DFT results

compound; functional; ΔE_f [eV per atom]
monoclinic NbAlO4; GGA-PBE; -2.87